First-principles data

According to r²SCAN+rVV10, the reaction C5H14NSi* → CH2* + C4H12NSi* at a full inhibitor layer of (dimethylamino)trimethylsilane (bound by SiMe3(NMe2) → SiC5H14N* + ½ H2; 2.0 per nm²) on bare Cu(100) slab (1.01 nm² surface unit cell) (remark: an unconfirmed saddle) has a Bader charge on the reacting Si atom in the transition state of 2.37 e, a Bader charge on the reacting C atom in the transition state of -0.57 e and a Bader charge on the reacting N atom in the transition state of -1.43 e.